In the lab, unstrained LaAlO3 (cubic perovskite, Pm-3m) shows a = 3.791 Å. In the lab, unstrained LaAlO3 (perovskite, R-3c) shows a density of 6.532 g/cm³ (from unit-cell volume). Within DFT (PBEsol), cubic lanthanum aluminate (Pm-3m, cubic) ([111] axis strained uniaxially by -3%) is found to have an a-axis lattice constant of 3.750 angstrom, a mass density of 6.743 g cm⁻³, an avg. NN distance r_NN of 2.024 angstrom, a shortest O–neighbor distance in the first coordination shell of 1.875 angstrom, a maximum first-shell O–neighbour separation r_max of 1.875 angstrom and an average transverse strain of 0.624 %.